LDA run on MoGaOCl₄ (space group C2) (remark: doubtful: it includes the strain energy of another functional's geometry) finished: formation energy = -1.22 eV/atom
HSE06 run on Hf₃Zn₂Ga (space group P-3m1) (remark: doubtful: it includes the strain energy of another functional's geometry) finished: formation energy = -0.24 eV/atom